a collision-limit estimate on r2SCAN-D4//PBE0-D3(BJ) run on gas-phase reaction NH2Br → NHBr + H (remark: not checked against measurements) finished: log10 k∞ (s⁻¹), upper bound, 200 °C = -24.0, log10 k∞ (s⁻¹), upper bound, 300 °C = -16.8, log10 k∞ (s⁻¹), upper bound, 400 °C = -11.8
a collision-limit estimate on r2SCAN-D4//PBE0-D3(BJ) run on the gas-phase reaction Ga(OAc)3 → Ga(OAc)2 + OAc (remark: not checked against measurements) finished: log10 k∞ (s⁻¹), upper bound, 200 °C = -25.2, log10 k∞ (s⁻¹), upper bound, 300 °C = -17.3, log10 k∞ (s⁻¹), upper bound, 400 °C = -11.7
a collision-limit estimate on ωB97M-V//PBE0-D3(BJ) run on gas-phase reaction P(NCO)3 → P(NCO)2 + NCO (remark: not checked against measurements) finished: log10 k∞ (s⁻¹), upper bound, 200 °C = -20.2, log10 k∞ (s⁻¹), upper bound, 300 °C = -13.4, log10 k∞ (s⁻¹), upper bound, 400 °C = -8.6
a collision-limit estimate on PBE0-D3(BJ) run on gas-phase reaction TiI(OMe)3 → TiI(OMe)2 + OMe (remark: not checked against measurements) finished: log10 k∞ (s⁻¹), upper bound, 200 °C = -21.7, log10 k∞ (s⁻¹), upper bound, 300 °C = -14.5, log10 k∞ (s⁻¹), upper bound, 400 °C = -9.4
a collision-limit estimate on PBE0-D3(BJ) run on gas-phase reaction NbO(NEtMe)3 → NbO(NEtMe)2 + NEtMe (remark: not checked against measurements) finished: log10 k∞ (s⁻¹), upper bound, 200 °C = -16.3, log10 k∞ (s⁻¹), upper bound, 300 °C = -9.8, log10 k∞ (s⁻¹), upper bound, 400 °C = -5.2
a collision-limit estimate on PBE0-D3(BJ) run on the gas-phase reaction HfCpCl3 → HfCl3 + Cp (remark: not checked against measurements) finished: log10 k∞ (s⁻¹), upper bound, 200 °C = -26.1, log10 k∞ (s⁻¹), upper bound, 300 °C = -18.0, log10 k∞ (s⁻¹), upper bound, 400 °C = -12.3
a collision-limit estimate on ωB97M-V//PBE0-D3(BJ) run on gas-phase reaction ReO3Me → ReO3 + Me (remark: not checked against measurements) finished: log10 k∞ (s⁻¹), upper bound, 200 °C = -18.0, log10 k∞ (s⁻¹), upper bound, 300 °C = -11.7, log10 k∞ (s⁻¹), upper bound, 400 °C = -7.2
a collision-limit estimate on ωB97M-V//PBE0-D3(BJ) run on gas-phase reaction MoOF3 → MoOF2 + F (remark: not checked against measurements) finished: log10 k∞ (s⁻¹), upper bound, 200 °C = -32.8, log10 k∞ (s⁻¹), upper bound, 300 °C = -24.2, log10 k∞ (s⁻¹), upper bound, 400 °C = -18.1
a collision-limit estimate on ωB97M(2)//PBE0-D3(BJ) run on gas-phase reaction HfCl3(OCH2CF3) → HfCl3 + OCH2CF3 (remark: not checked against measurements) finished: log10 k∞ (s⁻¹), upper bound, 200 °C = -37.8, log10 k∞ (s⁻¹), upper bound, 300 °C = -27.8, log10 k∞ (s⁻¹), upper bound, 400 °C = -20.8
a collision-limit estimate on r2SCAN-D4//PBE0-D3(BJ) run on gas-phase reaction GeCl3(NMe2) → GeCl2(NMe2) + Cl (remark: not checked against measurements) finished: log10 k∞ (s⁻¹), upper bound, 200 °C = -21.3, log10 k∞ (s⁻¹), upper bound, 300 °C = -14.5, log10 k∞ (s⁻¹), upper bound, 400 °C = -9.8
a collision-limit estimate on ωB97M-V//PBE0-D3(BJ) run on the gas-phase reaction W(iBu)Cl5 → WCl5 + iBu (remark: not checked against measurements; spin-orbit coupling is treated only roughly; at the collision or kT/h limit) finished: log10 k∞ (s⁻¹), upper bound, 400 °C = 13.1
a collision-limit estimate on CCSD(T)//PBE0-D3(BJ) run on the gas-phase reaction GeCl(NH2)3 → GeCl(NH2)2 + NH2 (remark: not checked against measurements) finished: log10 k∞ (s⁻¹), upper bound, 200 °C = -21.6, log10 k∞ (s⁻¹), upper bound, 300 °C = -14.5, log10 k∞ (s⁻¹), upper bound, 400 °C = -9.6
a collision-limit estimate on ωB97M(2)//PBE0-D3(BJ) run on the gas-phase reaction AsH2(OMe) → AsH2 + OMe (remark: not checked against measurements) finished: log10 k∞ (s⁻¹), upper bound, 200 °C = -12.8, log10 k∞ (s⁻¹), upper bound, 300 °C = -7.4, log10 k∞ (s⁻¹), upper bound, 400 °C = -3.6
a collision-limit estimate on ωB97M-V//PBE0-D3(BJ) run on the gas-phase reaction AsEt → As + Et (remark: not checked against measurements) finished: log10 k∞ (s⁻¹), upper bound, 200 °C = -7.7, log10 k∞ (s⁻¹), upper bound, 300 °C = -3.5, log10 k∞ (s⁻¹), upper bound, 400 °C = -0.5
a collision-limit estimate on PBE0-D3(BJ) run on the gas-phase reaction BF2(OH) → BF(OH) + F (remark: not checked against measurements) finished: log10 k∞ (s⁻¹), upper bound, 200 °C = -58.2, log10 k∞ (s⁻¹), upper bound, 300 °C = -45.0, log10 k∞ (s⁻¹), upper bound, 400 °C = -35.8
a collision-limit estimate on CCSD(T)//PBE0-D3(BJ) run on gas-phase reaction CoCl3 → CoCl2 + Cl (remark: not checked against measurements; a large T1 diagnostic) finished: log10 k∞ (s⁻¹), upper bound, 200 °C = -4.3, log10 k∞ (s⁻¹), upper bound, 300 °C = -0.8, log10 k∞ (s⁻¹), upper bound, 400 °C = 1.7
a collision-limit estimate on ωB97M(2)//PBE0-D3(BJ) run on gas-phase reaction Ir(MeCp)(CO)2 → Ir(MeCp)(CO) + CO (remark: not checked against measurements; a ground state's spin is unsure) finished: log10 k∞ (s⁻¹), upper bound, 200 °C = -13.9, log10 k∞ (s⁻¹), upper bound, 300 °C = -8.2, log10 k∞ (s⁻¹), upper bound, 400 °C = -4.2
a collision-limit estimate on ωB97M(2)//PBE0-D3(BJ) run on the gas-phase reaction [InCl2(OtBu)]2 → 2 InCl2(OtBu) (remark: not checked against measurements) finished: log10 k∞ (s⁻¹), upper bound, 200 °C = -8.4, log10 k∞ (s⁻¹), upper bound, 300 °C = -3.3, log10 k∞ (s⁻¹), upper bound, 400 °C = 0.3
a collision-limit estimate on r2SCAN-D4//PBE0-D3(BJ) run on gas-phase reaction GaHCl2 → GaHCl + Cl (remark: not checked against measurements) finished: log10 k∞ (s⁻¹), upper bound, 200 °C = -29.2, log10 k∞ (s⁻¹), upper bound, 300 °C = -21.1, log10 k∞ (s⁻¹), upper bound, 400 °C = -15.5
a collision-limit estimate on ωB97M-V//PBE0-D3(BJ) run on the gas-phase reaction ZnH(SiH3) → Zn(SiH3) + H (remark: not checked against measurements) finished: log10 k∞ (s⁻¹), upper bound, 200 °C = -18.6, log10 k∞ (s⁻¹), upper bound, 300 °C = -12.4, log10 k∞ (s⁻¹), upper bound, 400 °C = -8.1
a collision-limit estimate on r2SCAN-D4//PBE0-D3(BJ) run on gas-phase reaction AuMe3(CNMe) → AuMe3 + CNMe, CNMe: methyl isocyanide (remark: not checked against measurements) finished: log10 k∞ (s⁻¹), upper bound, 200 °C = 1.4, log10 k∞ (s⁻¹), upper bound, 300 °C = 4.2, log10 k∞ (s⁻¹), upper bound, 400 °C = 6.2
a collision-limit estimate on ωB97M-V//PBE0-D3(BJ) run on gas-phase reaction BH3(SMe2) → BH3 + Me2S (remark: not checked against measurements) finished: log10 k∞ (s⁻¹), upper bound, 200 °C = 5.6, log10 k∞ (s⁻¹), upper bound, 300 °C = 7.7, log10 k∞ (s⁻¹), upper bound, 400 °C = 9.1
a collision-limit estimate on r2SCAN-D4//PBE0-D3(BJ) run on gas-phase reaction Ru(cod)(CO)3 → Ru(cod)(CO)2 + CO, cod: 1,5-cyclooctadiene (remark: not checked against measurements) finished: log10 k∞ (s⁻¹), upper bound, 200 °C = 1.4, log10 k∞ (s⁻¹), upper bound, 300 °C = 4.3, log10 k∞ (s⁻¹), upper bound, 400 °C = 6.3
a collision-limit estimate on r2SCAN-D4//PBE0-D3(BJ) run on gas-phase reaction AsH2(NH2) → AsH2 + NH2 (remark: not checked against measurements) finished: log10 k∞ (s⁻¹), upper bound, 200 °C = -9.9, log10 k∞ (s⁻¹), upper bound, 300 °C = -5.1, log10 k∞ (s⁻¹), upper bound, 400 °C = -1.7